Crystal  Space group  Method  Remark  net magnetic moment μ [μ_B/atom]
Mn3Si  Fm-3m  PBEsol  doubtful  0.27